We ran a hydrogen-like model (on r²SCAN's band mass) on the Al_i defect in Ru2Si3 (diruthenium trisilicide) in #60 (remark: a hydrogen-like estimate) and found that its defect's donor level, below the conduction-band bottom is 0.00 eV and its defect's deepest level, from the nearer band edge is 0.04 eV.

When the Li_Mg defect in ordered MgSn0.5Ge0.5P2 in #82 is calculated with r²SCAN, against HSE06's band edges, the defect's donor level, below the conduction-band bottom is 2.18 eV, the defect's deepest level, from the nearer band edge is 0.09 eV and the defect's acceptor level, above the valence-band top is 0.09 eV.

When the F_i defect in GaNb3O9 in #26 is calculated with r²SCAN, against HSE06's band edges, the defect's donor level, below the conduction-band bottom is 2.04 eV, the defect's deepest level, from the nearer band edge is 2.00 eV and the defect's acceptor level, above the valence-band top is 2.00 eV.

We ran r²SCAN, against HSE06's band edges on the Co_i defect in cubic perovskite barium zirconium oxide and found that its defect's donor level, below the conduction-band bottom is 0.90 eV, its defect's acceptor level, above the valence-band top is 4.53 eV and its defect's deepest level, from the nearer band edge is 1.79 eV.

We ran r²SCAN, against HSE06's band edges on the Cl_i defect in pyrochlore-type scandium pyrosilicate and found that its defect's donor level, below the conduction-band bottom is 2.67 eV, its defect's acceptor level, above the valence-band top is 3.00 eV and its defect's deepest level, from the nearer band edge is 2.67 eV.

We ran r²SCAN, against HSE06's band edges on the Fe_i defect in Y3Si6N11 in #100 and found that its defect's donor level, below the conduction-band bottom is 0.75 eV, its defect's acceptor level, above the valence-band top is 3.79 eV and its defect's deepest level, from the nearer band edge is 1.91 eV.

We ran a hydrogen-like model (on r²SCAN's band mass) on the Na_i defect in chalcopyrite ZnGeSb2 (remark: a hydrogen-like estimate) and found that its defect's donor level, below the conduction-band bottom is 0.00 eV and its defect's deepest level, from the nearer band edge is 0.00 eV.

When the P_Si defect in tetragonal silicon(IV) sulfide is calculated with r²SCAN, against HSE06's band edges, the defect's donor level, below the conduction-band bottom is 1.55 eV, the defect's acceptor level, above the valence-band top is 2.65 eV and the defect's deepest level, from the nearer band edge is 1.55 eV.

When the Lu_Ti defect in pre-perovskite lead titanium oxide in #87 is calculated with r²SCAN, against HSE06's band edges, the defect's donor level, below the conduction-band bottom is 2.62 eV, the defect's acceptor level, above the valence-band top is 0.91 eV and the defect's deepest level, from the nearer band edge is 0.91 eV.

When the Be_i defect in ordered MgGe0.5Si0.5N2 in #31 is calculated with r²SCAN, against HSE06's band edges, the defect's donor level, below the conduction-band bottom is 1.16 eV and the defect's deepest level, from the nearer band edge is 1.16 eV.

We ran r²SCAN, against HSE06's band edges on the K_i defect in Cu2Nb8O21 in #12 and found that its defect's donor level, below the conduction-band bottom is 0.20 eV and its defect's deepest level, from the nearer band edge is 0.20 eV.

We ran r²SCAN, against HSE06's band edges on the Ag_i defect in Y3BiO6 in #148 and found that its defect's donor level, below the conduction-band bottom is 2.16 eV, its defect's acceptor level, above the valence-band top is 1.84 eV and its defect's deepest level, from the nearer band edge is 1.84 eV.